Simulation summary

With HSE12s, we obtain for the neutral point defect V_{La} (next to 5 Ga and 2 Sn) in orthorhombic La₄Ga₃Sn (Pmm2, no. 25) (simulation box of 32 atoms) a density of states within about 0.4 eV of the Fermi level of 0.746 states/eV per atom.